DFT results

formula  case  theory  remark  transition level above valence band of orthorhombic HfO2 (+1/0) [eV]
V_O–NH complex near the o-HfO2(100)/a-SiO2 interface  offset 0.7 Å from interface no. 1 toward the interior of the orthorhombic HfO2  r2SCAN meta-GGA  one site in one model; a metastable level in HSE06; the same calculation in HSE06 missed its lab check  1.31